Computed values

## O on an interstitial site of the Al-terminated θ-CuAl2(001) / N-terminated WC-type TaN(0001) coincidence interface, areal solute density 1/1.08 nm⁻², commensurate 3:15 surface cells, θ = 15°, ε(TaN) = 0.1%, -3.7%
DFT-PBEsol results
remark: not checked against measurements; an idealized interface, with no sites tried inside the TaN
segregation energy from an interstitial site in bulk CuAl2 (negative if bound) (most stable site): -0.83 eV